Calculated properties

With HSE06 + SOC, we obtain for electron carriers in SrY2O4 (Cmcm, orthorhombic) a Seebeck coefficient S at T = 600 K and doping concentration 1e+18 cm⁻³ of -549 μV/K, a Seebeck coefficient S at T = 600 K and doping concentration 1e+19 cm⁻³ of -352 μV/K, a Seebeck coefficient S at T = 600 K and doping concentration 1e+20 cm⁻³ of -167 μV/K and a Seebeck coefficient S at T = 600 K and doping concentration 1e+21 cm⁻³ of -48 μV/K.
With r2SCAN, we obtain for Tm2Cu2In (P4/mbm) a median phonon energy weighted by contribution to the resistivity at 77 K of 9.7 meV.
With r2SCAN, we obtain for BaLa2ZnS5 (I4/mcm, tetragonal) (at T = 300 K) a heat-carrier mean free path (median) of 17 nm, a median heat-carrier speed of 2.3 km/s and a κ-weighted median phonon relaxation time of 6.6 ps.
Calculations on Rb2(N3)I (P4/mbm, tetragonal) with HSE06 yield a high-frequency dielectric constant ε_∞ of 2.78, a n of 1.67, a birefringence δ of 0.125, a below-bandgap Fresnel reflectance of 0.063 and an electronic polarizability volume of 13.6 Å³ per formula unit.
Calculations on electron carriers in Ag2TiF6 (P-31m, trigonal) with r2SCAN + SOC (remark: The electrons are so heavy that they may hop rather than move in bands, which the calculation assumes) yield a Seebeck coefficient S at T = 300 K and doping concentration 1e+18 cm⁻³ of -835 μV/K, a Seebeck coefficient S at T = 300 K and doping concentration 1e+19 cm⁻³ of -637 μV/K, a Seebeck coefficient S at T = 300 K and doping concentration 1e+20 cm⁻³ of -438 μV/K and a Seebeck coefficient S at T = 300 K and doping concentration 1e+21 cm⁻³ of -241 μV/K.
With r2SCAN, we obtain for NiCr2Se4 (C2/m, monoclinic) a total magnetic moment per atom of 0.00 μB/atom.
Calculations on Pd3Pb2S2 (R-3m, rhombohedral) with r2SCAN + SOC (remark: The undoped crystal's own electrons and holes change the coefficient by 10 μV/K or more up to 10²¹ per cm³ at 300 K, up to 10²¹ at 600 K and up to 10²¹ at 900 K, and the second set's often at heavier doping and lower temperature too. Those values, of which some even have their sign reversed, hang on the overlap, and on giving electrons and holes the same relaxation time. r2SCAN can close a real gap) yield an intrinsic charge-carrier density (n_i, 300 K) of 3.5e+20 cm^-3, an intrinsic charge-carrier density (n_i, 600 K) of 5.6e+20 cm^-3 and an intrinsic charge-carrier density (n_i, 900 K) of 7.9e+20 cm^-3.
With r2SCAN + SOC, we obtain for p-type carriers in ZrS3 (Cmcm, orthorhombic) (remark: The undoped crystal's own electrons and holes change the coefficient by 10 μV/K or more up to 10¹⁸ per cm³ at 900 K, and the second set's often at heavier doping and lower temperature too. Those values hang on the gap, and on giving electrons and holes the same relaxation time. r2SCAN usually makes a gap too narrow. HSE06 gives these bands a gap of 1.82 eV) a Seebeck coefficient S at T = 600 K and doping concentration 1e+18 cm⁻³ of 712 μV/K, a Seebeck coefficient S at T = 600 K and doping concentration 1e+19 cm⁻³ of 514 μV/K, a Seebeck coefficient S at T = 600 K and doping concentration 1e+20 cm⁻³ of 318 μV/K and a Seebeck coefficient S at T = 600 K and doping concentration 1e+21 cm⁻³ of 144 μV/K.